Computed values

When H2 adsorbed on amorphous SiO2 (4.1 OH/nm²) after the reaction Mo(CO)6 → Mo(CO)5* + CO (cell footprint 1.45 nm²) is calculated with transition-state theory on HSE06-D3(BJ)//r2SCAN+rVV10 (remark: not checked against measurements; one patch of a glass that a learned potential made; the slab has a lower form), the E<sub>a</sub>(molecular desorption, 250 °C) in the Arrhenius rate law is 0.01 eV, the 150 °C rate constant for desorption as the intact molecule, as log10(k/s⁻¹) is 11.1, the 250 °C rate constant for desorption as the intact molecule, as log10(k/s⁻¹) is 11.2, the 350 °C rate constant for desorption as the intact molecule, as log10(k/s⁻¹) is 11.2 and the 450 °C rate constant for desorption as the intact molecule, as log10(k/s⁻¹) is 11.2.